Computed values

When the reaction GeH2(g) + Cl* → GeH2Cl* (insertion in a surface bond) at a surface Ge atom on Ge(001)-2x1:Cl (lateral cell area of 2.56 nm²) is calculated with RPBE//r2SCAN+rVV10 (remark: not checked against measurements; a barrierless path may exist; a lower path may exist), the ΔE‡ (from the adsorbed state) is 0.02 eV, the ETS relative to separated reactants is 0.11 eV, the reverse barrier is 1.71 eV and the overall kinetic barrier (largest cumulative energy climb between any state and a later one) is 0.11 eV.